Compound  Symmetry  Case  Functional  Remark  Result
BaSr2GaO4F  I4/mcm  Pb substituting for Ga, 1 in 4  BEEF-vdW  -  theoretical energy gap between occupied and unoccupied states 0.366 eV
orthorhombic Mg<sub>2</sub>YAu  #63  -  HSE06  -  DOS within ~0.2 eV of E<sub>F</sub> 0.505 states/eV per atom
tetragonal CdGeN<sub>2</sub>  #122  -  HSE12s  -  theoretical largest E<sub>g</sub> near the Fermi energy 2.301 eV; theoretical energy gap between occupied and unoccupied states 2.301 eV
monoclinic Sn<sub>2</sub>Ge<sub>3</sub>SeTe<sub>4</sub>  #8  V<sub>Te</sub><sup>0</sup> defect (site 1 of 4), 30-atom supercell, elemental reference states  LDA  -  defect formation energy 2.6 eV
tetragonal HfZrGa<sub>2</sub>  #109  -  PBEsol  -  DOS within ~0.2 eV of E<sub>F</sub> 0.517 states/eV per atom; G<sub>H</sub> 82.50 GPa; Young's modulus (Voigt–Reuss–Hill average) 204.1 GPa; elastic stiffness c11 209.3 GPa; elastic stiffness c12 97.83 GPa; elastic stiffness c13 66.81 GPa
tetragonal Fr<sub>2</sub>HgF<sub>2</sub>Cl<sub>2</sub>  #139  -  PET-MAD-S 1.6 (machine-learned potential)  -  G<sub>H</sub> 17.70 GPa; Young's modulus (Voigt–Reuss–Hill average) 44.44 GPa; elastic stiffness c11 41.09 GPa; elastic stiffness c12 27.04 GPa; elastic stiffness c13 17.28 GPa; elastic stiffness c33 69.79 GPa
Nb3VN4  P3m1  -  LDA  doubtful: it includes the strain energy of another functional's geometry  enthalpy of formation -1.3 eV atom⁻¹
rhombohedral SrMg<sub>2</sub>Zn<sub>2</sub>Ge<sub>2</sub>  #166  -  PBEsol+D3(BJ)  -  DOS within ~0.4 eV of E<sub>F</sub> 0.240 states/eV per atom
tetragonal Ba<sub>2</sub>Pb<sub>4</sub>HfO<sub>8</sub>  #139  -  WC  doubtful: it includes the strain energy of another functional's geometry  enthalpy of formation -2.0 eV atom⁻¹
tetragonal Cu<sub>4</sub>MnSe<sub>4</sub>  #121  (001) facet, 11.1 Å thick layer  PBEsol  -  workfunction 4.4 eV
Cd5ZnS3Te3  Cm  -  PBE0  -  theoretical largest E<sub>g</sub> near the Fermi energy 2.128 eV; theoretical energy gap between occupied and unoccupied states 2.128 eV
Ti2PtSi2  P4/mbm  -  MGGAC  -  theoretical VBM–CBM gap 0.0 eV